Computed values

r2SCAN run on GdTiO3Cl (C2/m, monoclinic) finished: absolute value of the nuclear quadrupole coupling constant of titanium = 23.0 MHz, position of the highest-frequency peak in the titanium NQR spectrum = 4.82 MHz, EFG Vzz (Cl) = 1.02 ×10²¹ V/m², Cl quadrupolar asymmetry parameter ηQ = 0.99, absolute value of the nuclear quadrupole coupling constant of chlorine = 2.01 MHz, position of the highest-frequency peak in the chlorine NQR spectrum = 1.16 MHz
r2SCAN run on wurtzite BAs (P63mc) finished: absolute value of the nuclear quadrupole coupling constant of arsenic = 9.69 MHz, position of the highest-frequency peak in the arsenic NQR spectrum = 4.84 MHz
r2SCAN run on LaPd3Al2 (P6/mmm, hexagonal) finished: absolute value of the nuclear quadrupole coupling constant of palladium = 66.2 MHz, position of the highest-frequency peak in the palladium NQR spectrum = 19.5 MHz, EFG Vzz (Al) = -2.44 ×10²¹ V/m², Al quadrupolar asymmetry parameter ηQ = 0.00, absolute value of the nuclear quadrupole coupling constant of aluminum = 8.64 MHz, position of the highest-frequency peak in the aluminum NQR spectrum = 2.59 MHz
r2SCAN run on MgReF6 (R-3, rhombohedral) finished: absolute value of the nuclear quadrupole coupling constant of rhenium = 67.8 MHz, position of the highest-frequency peak in the rhenium NQR spectrum = 20.4 MHz, EFG Vzz (F) = 12.3 ×10²¹ V/m², F quadrupolar asymmetry parameter ηQ = 0.13